DFT results

When Hf2ZrSnS8 in P1 (at 1.5 GPa) is calculated with r²SCAN+D3(BJ), the directionally averaged hole effective mass (harmonic mean) is 0.647 m_0.

When HfScAl in P63/mmc, hexagonal is calculated with DFT (PBEsol) (remark: without LO-TO splitting), the ω_max(Γ) is 292 cm⁻¹.

When LaSc3O6 in Imm2, orthorhombic is calculated with r2SCAN meta-GGA, the length of lattice vector a is 5.712 Å, the cell parameter along the b axis is 8.014 Å, the c lattice constant is 5.499 Å, the calculated density is 4.878 g/cm^3 and the average nearest-neighbor distance is 2.095 Å.

We ran HSE06 hybrid DFT on Co6NiGe4 in P3m1, trigonal (remark: doubtful) and found that its volume per atom is 12.6 A^3/atom.